DFT results

| Crystal | Space group | Method | Specific surface energy [J/m²] |
|---|---|---|---|
| (101)-oriented stannite Cu$_2$SiTe$_4$Zn surface | I$\bar{4}$2m, tetragonal | r2SCAN | 0.42 |
| (001)-oriented As$_4$S$_3$ surface | Pnma, orthorhombic | r2SCAN+rVV10 | 0.19 |